First-principles data

Task: estimate the LDA result for Al4 N1 P3 (space group P-43m, no. 215).
Answer: hole mass (harmonic mean over directions) 0.391 m_e

Task: estimate the LDA result for As1 Mg1 O6 V1 (space group Cm, no. 8) (remark: doubtful).
Answer: hole mass (harmonic mean over directions) 4.333 m_e